## niobium nitride (NbN) (P-6m2), solute Al atoms, chemical-potential range limited by precipitation of the pure elements or by vacancies forming spontaneously, without other compounds as competing phases
RPBE on r2SCAN geometries results
remark: the same calculation in r2SCAN missed its lab check; this route is in doubt
equilibrium activation energy of diffusion by N vacancies, from its most stable site (Nb-rich): 7.94 eV
equilibrium activation energy of diffusion by N vacancies, from its most stable site (N-rich): 13.67 eV